Q: What does PBEsol ΔSCF on r²SCAN+rVV10 geometries give for a surface Ru atom (bonded to H, 6 Al and 4 Ru, and to C of the adsorbate; 0.1 Å above the adsorbate-free surface's top heavy atom) beside intact adsorbed pyridine on pristine RuAl (110) facet (adsorbed at an areal density of 1.00/nm²) (remark: its lab check passed, but had no case like this; its calibration, in a metal, may not carry over)?
A: The core-level Ru 3d5/2 binding energy (from the Fermi level, calibrated to one measured line) is 278.80 eV.

Q: What does optB88-vdW//r²SCAN+rVV10 give for bis(cyclopentadienyl)dimethylhafnium adsorbed on a full inhibitor layer of acetic acid (bound by AcOH + OH* → C2H3O2* + H2O; 3.4 per nm²), less one molecule per cell, on non-crystalline SiO2 with 4.1 surface OH groups per square nanometer (1.45 nm² surface unit cell) (remark: not checked against measurements; one patch of a glass that a learned potential made; the slab has a lower form)?
A: The molecular adsorption energy (negative if bound) is -1.02 eV.

Q: What does r²SCAN+rVV10 give for HfCp2Me2 adsorbed on bare α-MoO3(010) (coverage 0.77 per nm², reacted: its Hf on 1 O, rearranged, and in the adsorbate 1 Hf-C bond opened and 1 Hf-H and 1 C-C bonds formed) (remark: not checked against measurements; electrons probably enter the slab's conduction band, so it's sensitive to the cell and method; other products may be lower)?
A: The reactive adsorption energy from the gas (negative if exothermic) is -3.30 eV.

Task: estimate the LAK ΔSCF on r²SCAN geometries result for a Zn atom (neighbours O at 1.91, 1.96, 2.03 and 2.07 Å; nearest metal Ga at 2.98 Å) in amorphous 2:3:1 indium-gallium-zinc oxide (undefected host, quenched structure no. 1) (remark: not checked against measurements; a learned potential made the glass).
Answer: core-level Zn 2p binding-energy shift (relative to its element's mean in the defect-free film) 0.42 eV

Q: What does PBEsol + Kubo-Greenwood give for antisite disorder in LiAl (Fd-3m) (long-range order parameter 0.00, where 1 is ordered and 0 random, atoms at rest, averaged over directions) (remark: not checked against measurements; a cell changed shape, which a film might not allow)?
A: The residual resistivity is 80.7 μΩ cm.

Task: estimate the LDA result for wurtzite Al0.83Sc0.17N containing 16.7 at.% gadolinium relative to total cations (zero stress, one Al32Sc8Gd8N48 special quasirandom structure (SQS)) (remark: not checked against measurements).
Answer: lattice constant a 3.289 Å and lattice constant c 5.049 Å

Task: estimate the r²SCAN-D4//ωB97X-D3(BJ) result for the gas-phase dissociative electron attachment e⁻ + Ni(C2Me2)(CO)3 → Ni(C2Me2)(CO)2⁻ + CO (C2Me2: 2-butyne) (remark: not checked against measurements; the double hybrid and the other functionals disagree).
Answer: thermochemical threshold energy at 0 K 0.38 eV

Q: What does r²SCAN ΔSCF give for B on Si's site next to a vacancy of O in Si2N2O (Cmc21) (charge +1, atom: Si with 3 N at 1.65 Å, 2.2 Å from the defect) (remark: such values missed their lab check; the frozen core may make Si's shifts 10 to 20% too large)?
A: The core-level Si 2p binding-energy shift (relative to the perfect crystal) is 1.19 eV, the initial-state part of the Si 2p shift (relative to the perfect crystal) is 1.41 eV and the final-state (screening) part of the Si 2p shift (relative to the perfect crystal) is -0.22 eV.